Calculated properties

Formula	Case	Method	Remark	Result
clean surface of InGaZnO$_{4}$ in the amorphous phase	surface Zn atom (bonded to 3 O, and to Cl of the adsorbate; 1.6 Å below the adsorbate-free surface's top heavy atom) beside intact adsorbed TiCl4, at a coverage of 0.86/nm²	r2SCAN on r2SCAN+rVV10 geometries	one small patch, and a learned potential made the glass	Bader charge of Zn (ground state) 1.25 e; Bader charge of Zn (with the core hole, counting its charge) 1.83 e
wurtzite ZnO	Sb$_\text{Zn}$, charge +1, atom: Zn with 4 O at 1.95 to 2.08 Å, 3.5 Å from the defect	r2SCAN	-	Bader charge of Zn (ground state) 1.28 e; change in the Bader charge of Zn (from the perfect crystal) 0.01 e